Simulation summary

We ran PBE+D3 on S2Se3TeZn6 in C2 and found that its hole mass (harmonic mean over directions) is 0.270 m_e and its energy of mixing from Zn2SSe and Zn2TeSe in the P-4m2 structure is 4.397 meV/atom.